| compound | space group | case | method | remark | theoretical band gap [eV] |
|---|---|---|---|---|---|
| CdZrSi2O7 | C2 | -1.5% uniaxial strain along [100] | DFT-LDA | - | 3.6 |
| triclinic H<sub>2</sub>InCl<sub>5</sub> | P1, #1 | on the lattice of H2GaCl5 | RS-DDH | - | 6.9 |
| monoclinic Na<sub>2</sub>Al<sub>2</sub>SeS<sub>3</sub> | C2, #5 | - | r2SCAN meta-GGA | - | 4.1 |
| orthorhombic Pt<sub>10</sub>PbSi | Pmmm, #47 | - | HSE06 hybrid DFT | - | 0.0 |
| PbMgSe2 | Cm | - | M06-2X | - | 4.0 |
| tetragonal Sn<sub>2</sub>ZrPbO<sub>6</sub> | P4mm, #99 | - | HSE06 hybrid DFT | - | 2.7 |
| rhombohedral LaAlP<sub>2</sub>O<sub>6</sub> | R-3m, #166 | - | QSGW | doubtful: the k-points may have missed a band edge, or a crossing of bands | 6.2 |
| cubic Sr<sub>2</sub>TiNbO<sub>6</sub> | Fm-3m, #225 | - | PBEsol+DMFT | - | 0.0 |